At the DFT (LDA) level, the (100) orthorhombic yttrium orthoaluminate surface (8.0 Å thick) shows a calculated lowest direct bandgap of 3.486 eV.

At the DFT-r2SCAN level, In_{Sn} (site 2 of 4) in ordered Sn₀.₅Ge₀.₅ (P3m1) (6.25% In doping, +1% biaxial strain in the (0001) plane) (remark: doubtful) shows a total spin magnetic moment of the cell of 0.000 Bohr magnetons and a highest spin magnetic moment among all atomic sites of 0.000 Bohr magnetons.

According to PBE+D3(BJ), a thin (110)-oriented layer of sodium iodide (approximately 11 Å thick) has a calculated band-gap energy of 3.19 eV.

At the DFT-PBEsol level, a neutral W vacancy in Ta2W2CN (P2/m) (24-atom cell) shows a mean outward NN displacement Δr around the defect of 0.014 angstrom and a maximum atomic displacement in the host lattice of 0.060 angstrom.